compound  space group  theory  result
Al6Ta  C2/m  GGA-PBEsol  mass density 4.976 g/cc; average nearest-neighbor distance ⟨dNN⟩ 2.758 angstrom; lattice parameter along the a axis 9.582 angstrom; b-axis length 2.838 angstrom; c-axis lattice parameter 8.542 angstrom; lattice parameter β (conventional cell) 99.91 °
Fe4Ir8In3Ga  Pm-3m  GGA-PBEsol  mass density 15.57 g/cc; average nearest-neighbor distance ⟨dNN⟩ 2.620 angstrom; lattice parameter along the a axis 6.145 angstrom; average of the 14 shortest interatomic distances from the Ir site 2.838 angstrom